hexagonal Co3Pd3GeSi2 (P-62m); r2SCAN; shear modulus of elasticity: 65 GPa; Young's modulus (Y): 174 GPa
orthorhombic Zn3O (Cmcm); r2SCAN; density: 5.88 g/cm^3; energy above the convex hull of competing phases: 385 meV atom⁻¹; E_coh: 2.25 eV atom⁻¹; electronic DOS g(EF): 0.17 per eV per atom